Calculated properties

Compound & Symmetry & System & Theory & Remark & Result \\
\hline
monoclinic HfO$_{2}$ & - & defect pair of F substituting for O and La substituting for Hf (FO–LaHf), q = -1, S = 1/2, 3-fold coordinated O site with a mean Hf–O distance of 2.08 Å, approximate C1 symmetry & PBEsol on HSE06 geometries & this charge is never the stable one & total spin population on the F atoms 0.01 electrons; total spin population on the Hf atoms 0.63 electrons; total spin population on the La atoms 0.00 electrons; total spin population on the O atoms 0.36 electrons \\
C-type Y$_{2}$O$_{3}$ & - & defect pair of F substituting for O and F substituting for O (FO–FO), defect charge +1, electron spin 1/2, point symmetry ~C1 & r2SCAN on HSE06 geometries & this charge is never the stable one & total spin population on the F atoms 0.18 electrons; total spin population on the O atoms 0.29 electrons; total spin population on the Y atoms 0.53 electrons \\
monoclinic ZrO2 & P21/c & F on O's site next to Ga on Zr's site, charge -1, spin 1/2, on the O site with 3 Zr at a mean 2.09 Å, about C1 symmetry & PBEsol on HSE06 geometries & this charge is never the stable one & total spin population on the F atoms 0.04 electrons; total spin population on the Ga atoms 0.41 electrons; total spin population on the O atoms 0.36 electrons; total spin population on the Zr atoms 0.19 electrons \\